Calculated properties

Mg₂LiIr₃In₂ (P4̄m2), lattice fixed to that of Mg₂LiNi₃In₂ / DFT (PBE) / density of states at the Fermi level: 0.252 states/eV per atom
δ′-dititanium nitride (I4₁/amd), +1.5% (001) biaxial strain / optB88-vdW / density of states at the Fermi level: 0.467 states/eV per atom
CoNiGeSi (P2₁), -0.5% (100) biaxial strain / MS2 / density of states at the Fermi level: 0.460 states/eV per atom
SnGe (F-43m), at 3 GPa / AM05 / density of states at the Fermi level: 0.026 states/eV per atom